Calculated properties

Formula & Case & Theory & Remark & Initial-state Zn 1s binding-energy shift (relative to its element's mean in the defect-free film) [eV] & Initial-state Zn 1s binding-energy shift (relative to the same atom without the defect) [eV] \\
\hline
non-crystalline In–Ga–Zn oxide with [In]:[Ga]:[Zn] = 1:2:1 & Zn atom (neighbours O at 1.92, 1.97 and 1.98 Å; H at 1.68 Å; nearest metal Ga at 3.04 Å; 1.68 Å from the defect) at interstitial H (charge -1; as H on metal; nearest metals Zn at 1.7 Å, In at 2.0 Å, In at 2.6 Å, Zn at 3.0 Å and Ga at 3.1 Å) & r²SCAN & not checked against measurements; a learned potential made the glass; usually not the lowest form at this charge; without the cell's charged background, about 0.2 eV higher per unit of positive charge; with the core hole its sign may differ & 0.44 & 0.44 \\